First-principles data

compound, symmetry, case, functional, remark, substitution energy E_sub [eV]
LiLa2FeO6, R-3, "Ag substituting for Li, 1 in 4", r2SCAN+rVV10, not the ground state, 4.7